compound & space group & functional & result \\
\hline
BaAl2Se4 & I4/m & HSE06 & calculated band gap 3.55 eV \\
Ho2UO6 & Immm & r2SCAN & E_form -3.78 eV atom⁻¹ \\